Computed values

formula & symmetry & theory & density of states within about 0.4 eV of the Fermi level [states/eV per atom] \\
\hline
ZrV3N4 & Pm-3m & v2-sregTM & 0.846 \\